The H adatom on the (111) surface of Pt (Fm3̄m) (H adsorbed at the close-packed B step (triangular microfacet), coordinated to 2 Pt at its upper edge and 1 at its base, one adsorbate every 8.3 Å along the step, unreconstructed stepped (332) with 12.8 Å wide terraces) was studied in DFT (PBEsol) (remark: not checked against measurements; on a coarse k-mesh; may be a saddle), where its E − E(most stable step site) equals 0.10 eV.